Calculated properties

r2SCAN meta-GGA gives Bi at the vanadium position (Bi$_{V}$) in Zr$_{3}$VN$_{4}$ (space group R-3m) (1/4 substitution) (remark: doubtful: the cells may be in different spin or electronic states, so their differences needn't come from the stated change) a substitution energy of 4.85 eV.
HSE06 hybrid DFT gives Sr at the Ba position (SrBa) (site 2 of 4) in Ba$_{7}$Al$_{13}$ (space group P-3m1) (1/14 substitution) a substitution energy of -0.01 eV.
r2SCAN+rVV10 gives Sn at the Bi position (SnBi) in Cs$_{2}$LiBi (space group Cmcm) (1/8 substitution) a substitution energy of 1.54 eV.
r2SCAN+rVV10 gives Ce substituting for Ti in 1T-TiS2 (space group P-3m1) (1 in 9) a substitution energy of -0.23 eV.